First-principles data

A chlorine interstitial in hexagonal Pd2Si (space group P-62m) (lowest-energy site, Cl coordinated by 9 Pd and 2 Si, host Si pushed off lattice sites) was studied in r2SCAN, where its minimum Cl-Pd distance equals 2.47 Å, its minimum Cl-Si distance equals 2.95 Å and its Cl–vacancy distance (vacancy on the nearest ideal Si site) equals 1.75 Å.